Computed values

At the r2SCAN level, PbZn₂(PO₄)₂ in P2₁/c shows a theoretical band gap of 4.77 eV.